Calculated properties

Bi3TeO7 (C2221); G0W0@r2SCAN; narrowing of the bands at the Fermi level by G0W0 from r2SCAN -10 %; occupied bandwidth by G0W0 from r2SCAN 0.64 eV; quasiparticle weight Z at the Fermi level by G0W0 from r2SCAN 0.59
ZnAl2SiN4 (I-42m), (111) face; r2SCAN meta-GGA (remark: may be polar); surface energy 3.2 J/m²
BeSiS3 (Pmna); r2SCAN meta-GGA; density 2.29 g/cm³; energy above competing phases 32 meV/atom; cohesive energy 4.38 eV/atom
Sc3CCl3 (I4132); r2SCAN meta-GGA; root-mean-square Fermi velocity 2.56 10⁵ m/s; plasma frequency along a 1.80 eV; plasma frequency along b 1.80 eV; plasma frequency along c 1.80 eV
CaMg2WN4 (Pmn21); HSE06 hybrid DFT; computed band gap 4.4 eV
LuHf3NiIr3Bi4 (R3m), (11-23) face, no spin; r2SCAN+rVV10; surface energy 1.8 J/m²
Al2PON3 (P21/m); r2SCAN meta-GGA; electronic permittivity by r2SCAN 3.60
Na5Al(PO4)2F2 (P-3); HSE06 hybrid DFT; computed band gap 6.7 eV
CsZnSF (Cmcm); HSE06 hybrid DFT; formation energy -1.7 eV per atom
Be3Al5B4 (P-43m), spin-orbit: if heavy; r2SCAN with the coupling to phonons; Sommerfeld coefficient γ in r2SCAN, with any correction for spin-orbit coupling 6.24 mJ/(mol K²)
CaAl2C2 (Pnma); r2SCAN meta-GGA; density 3.11 g/cm³; energy above competing phases 90 meV/atom; cohesive energy 5.16 eV/atom
rutile lead dioxide, (101) face; r2SCAN meta-GGA; surface energy 1.0 J/m²
Cu2GeO3 (Cmc21), temperature: 600, bands: hse06, carriers: holes, doping: 19; strained cells' levels (r2SCAN, without spin-orbit coupling); holes' deformation potential 1.6 eV
LaZrNbO6 (P312); PBE0; computed band gap 6.2 eV
Mg7Si2Bi2 (Fd-3m); r2SCAN meta-GGA; shear modulus 33 GPa; Young's modulus 80 GPa
RhPd2Sn4 (R-3m), spin-orbit: if heavy; the Boltzmann equation for a metal (r2SCAN, scaled by Ziman's formula, with PBEsol's spin-orbit correction); phonon-limited resistivity at 77 K by Ziman's formula in r2SCAN, with any correction for spin-orbit coupling 2.41 μΩ cm
Mn2Co4GeSi (P4/mmm); r2SCAN meta-GGA; volume 11 Å³ per atom
PrRe4B4 (P42/n), (310) face; r2SCAN meta-GGA; surface energy 2.2 J/m²
LiMg2FeO4 (Pmn21); r2SCAN+U+rVV10; formation energy -2.4 eV per atom
KNaGa2Sb8 (Pmn21), (013) face; r2SCAN+rVV10 (remark: may be polar); surface energy 0.6 J/m²
LiBa2AlSi2 (Ibam); r2SCAN meta-GGA; volume 27 Å³ per atom
Hf5N4 (P-3m1); r2SCAN+D4; computed band gap 0.0 eV
NaNbSiO5 (Pna21); r2SCAN meta-GGA; formation energy -2.8 eV per atom
CuTiON (R3m); r2SCAN meta-GGA; density 5.17 g/cm³; energy above competing phases 148 meV/atom; cohesive energy 5.65 eV/atom
KCaWReO8 (P2/c), temperature: 300; Boltzmann equation in PET-MAD, on a structure that the potential relaxed and DFT didn't; mean lattice thermal conductivity at 300 K by the Boltzmann equation in a learned potential 1.07 W/(m K); lattice thermal conductivity in its best direction at 300 K by the Boltzmann equation in a learned potential 1.43 W/(m K); lattice thermal conductivity in its worst direction at 300 K by the Boltzmann equation in a learned potential 0.66 W/(m K); ratio of the best direction's lattice thermal conductivity to the worst's at 300 K by the Boltzmann equation in a learned potential 2.17; mean lattice thermal conductivity with one isotope of each element at 300 K by the Boltzmann equation in a learned potential 1.07 W/(m K); mean width of the phonons, as a share of their frequency, at 300 K by the Boltzmann equation in a learned potential 5.19 %
Zr2CO (R-3m); r2SCAN meta-GGA; net magnetic moment 0.0 μB per atom
ZrNbRu4InSn (P4/mmm); HSE06 hybrid DFT; computed band gap 0.2 eV
PtSiP (P21/c); r2SCAN meta-GGA; net magnetic moment 0.0 μB per atom
Rb2BiSbF8 (P21); HSE06 hybrid DFT; computed least direct gap 5.84 eV
LiCo4InO8 (F-43m), temperature: 300; Boltzmann equation in PET-MAD, on a structure that the potential relaxed and DFT didn't; mean lattice thermal conductivity at 300 K by the Boltzmann equation in a learned potential 28.16 W/(m K); lattice thermal conductivity in its best direction at 300 K by the Boltzmann equation in a learned potential 28.16 W/(m K); lattice thermal conductivity in its worst direction at 300 K by the Boltzmann equation in a learned potential 28.16 W/(m K); ratio of the best direction's lattice thermal conductivity to the worst's at 300 K by the Boltzmann equation in a learned potential 1.00; mean lattice thermal conductivity with one isotope of each element at 300 K by the Boltzmann equation in a learned potential 28.31 W/(m K); mean width of the phonons, as a share of their frequency, at 300 K by the Boltzmann equation in a learned potential 0.44 %
AgCd2InSb4 (Pc); r2SCAN meta-GGA; volume 29 Å³ per atom
B4O3N2 (P1); r2SCAN+rVV10; shear modulus 61 GPa; Young's modulus 151 GPa